Hf$_{3}$CN in R3m | GGA-PBEsol | mean atomic volume: 14.1 Å3/atom
NbWSe$_{2}$Te$_{2}$ in P3m1 | r2SCAN+rVV10 | mean atomic volume: 24.0 Å3/atom